When the (010) face of magnesium bismuth oxide (MgBi2O4) in C2/m (6.7 Å film) is calculated with GGA-PBEsol, the specific surface energy is 0.76 J/m^2. When the (110) face of Au-In compound Au5In2 in C2/c (9.6 Å film) is calculated with HSE06 (remark: doubtful: it includes the strain energy of another functional's geometry), the specific surface energy is 0.72 J/m^2. When the (100) face of Cu-Ga-Al compound CuGaAl in P4/nmm (16.3 Å film) is calculated with SevenNet-0 (machine-learned potential), the specific surface energy is 0.81 J/m^2. We ran PET-OMat-S (machine-learned potential) on Ni4Sr2GeSi (10-10) in P-3m1 (10.5 Å film) and found that its specific surface energy is 1.36 J/m^2. We ran r²SCAN on the (10-10) face of Mg-Y-Zn compound MgYZn in P-62m (19.3 Å film) and found that its specific surface energy is 1.33 J/m^2. When the (10-11) surface of Ta3Nb4Co6 in R-3m (12.6 Å film) is calculated with HISS (remark: doubtful: it includes the strain energy of another functional's geometry), the specific surface energy is 3.29 J/m^2. We ran BEEF-vdW on the (110) surface of RuRh4Al5 in P4/mmm (6.3 Å film) (remark: doubtful: it includes the strain energy of another functional's geometry) and found that its specific surface energy is 2.09 J/m^2. When ZrVCN (11-20) in R-3m (4.6 Å film) is calculated with HSE06 (remark: doubtful: it includes the strain energy of another functional's geometry), the specific surface energy is 2.67 J/m^2. When RhAsS (001) in P213 (11.5 Å film) is calculated with r²SCAN, the specific surface energy is 1.22 J/m^2. We ran HISS on the (110) surface of TaMo8 in I4/mmm (20.0 Å film) (remark: doubtful: it includes the strain energy of another functional's geometry) and found that its specific surface energy is 3.56 J/m^2. We ran SevenNet-0 (machine-learned potential) on the (11-20) surface of Cr2WMoN4 in P-6m2 (4.2 Å film) and found that its specific surface energy is 1.59 J/m^2. We ran MACE-MPA-0 (machine-learned potential) on InGeI3 (110) in Cmcm (8.3 Å film) and found that its specific surface energy is 0.06 J/m^2.